[HSE06 on r2SCAN geometries] gallium zinc oxide (amorphous, 1 Ga per 1 Zn), Zn atom (neighbours O at 2.00, 2.01 and 2.03 Å; H at 1.62 Å; nearest metal Ga at 2.77 Å; 1.59 Å from the defect) at an O vacancy holding one H (charge 0; as H on metal; the missing O was bonded to 1 Ga and 2 Zn; nearest metals Zn at 1.6 Å, Ga at 1.9 Å, Zn at 1.9 Å, Ga at 3.3 Å and Ga at 3.4 Å) (remark: not checked against measurements; a learned potential made the glass; the isotropic part lacks core polarization; this form is never the stable one in HSE06): contact hyperfine coupling to the Zn-67 nucleus = -14.3 MHz, principal value of A(⁶⁷Zn) with the smallest magnitude = -4.0 MHz, principal ⁶⁷Zn hyperfine coupling constant of intermediate magnitude = -15.9 MHz, zinc-67 principal hyperfine parameter A of largest magnitude = -22.9 MHz
[HSE06 on r2SCAN geometries] indium zinc oxide (amorphous, 2 In per 1 Zn), Zn atom (neighbours O at 1.94, 1.95, 1.99 and 2.00 Å; nearest metal Zn at 2.78 Å; 6.76 Å from the defect) at an O vacancy holding one H (charge 0; as H on metal; the missing O was bonded to 2 In and 2 Zn; nearest metals Zn at 1.8 Å, Zn at 2.1 Å, In at 2.5 Å, In at 2.8 Å and In at 3.1 Å) (remark: not checked against measurements; a learned potential made the glass; it may ionize in a larger cell; the isotropic part lacks core polarization; this form is never the stable one in HSE06): contact hyperfine coupling to the Zn-67 nucleus = 21.6 MHz, principal value of A(⁶⁷Zn) with the smallest magnitude = 20.2 MHz, principal ⁶⁷Zn hyperfine coupling constant of intermediate magnitude = 20.6 MHz, zinc-67 principal hyperfine parameter A of largest magnitude = 24.0 MHz